m-zirconium oxide, pair made of a F interstitial defect and a substitutional Ca impurity at the Zr site, charge state -3
functional: r2SCAN
2-atom average of the O net atomic charge (Bader) at 3.1 Å from the defect center: -1.35 e
Bader effective charge of an individual Zr atom at a distance of 3.2 Å from the defect center: 2.67 e
Bader effective charge of an individual O atom at a distance of 3.3 Å from the defect center: -1.33 e
Bader effective charge of an individual O atom at a distance of 3.4 Å from the defect center: -1.34 e
Bader effective charge of an individual O atom at a distance of 3.6 Å from the defect center: -1.36 e
Bader effective charge of an individual O atom at a distance of 3.7 Å from the defect center: -1.36 e

α-cristobalite SiO2(101) with 4.9 single silanols per nm², surface O atom (bonded to H and Si, and to W of the adsorbate; donating an H bond to O; 0.1 Å below the adsorbate-free surface's top heavy atom) beside the adsorbed product of the step O-WCl3(OH)* + H2O → O-WCl2(OH)2* + HCl (earlier: WCl5 binds at O-H and loses Cl as HCl, then H2O replaces the grafted group's Cl with OH, releasing HCl), coverage 0.61 per nm²
functional: r²SCAN on r²SCAN+rVV10 geometries
remark: the product may have lower forms
Bader charge on O in the ground state: -1.46 e
Bader charge on core-ionised O, counting the hole's positive charge: -0.90 e

HfZrO4 [Pc], C on O's site next to W on Hf's site, polar orthorhombic phase, Hf and Zr in alternate (001) planes, charge 0, on the O site with 2 Hf at 2.04 to 2.13 Å and 1 Zr at 2.17 Å
functional: r2SCAN
Bader effective charge of an individual O atom at a distance of 2.2 Å from the defect center: -1.28 e
Bader effective charge of an individual O atom at a distance of 2.3 Å from the defect center: -1.27 e
Bader effective charge of an individual O atom at a distance of 2.4 Å from the defect center: -1.30 e
Bader effective charge of an individual O atom at a distance of 2.5 Å from the defect center: -1.30 e
Bader effective charge of an individual O atom at a distance of 2.6 Å from the defect center: -1.30 e
Bader effective charge of an individual Zr atom at a distance of 2.9 Å from the defect center: 2.60 e

monoclinic hafnium dioxide, pair made of a substitutional Sr impurity at the Hf site and a substitutional S impurity at the O site, charge +2, on the O site with 3 Hf at 2.04 to 2.14 Å, atom: O with 1 S at 1.65 Å, 2 Hf at 2.10 to 2.39 Å and 1 Sr at 2.44 Å, 1.6 Å from the defect
functional: r2SCAN
ground-state Bader charge of O: -1.28 e
defect-induced change in the Bader charge on oxygen: 0.01 e